Computed values

Calculations on CaYCuS3 [C2/m] with SG4 yield an enthalpy of formation of -1.58 eV per atom.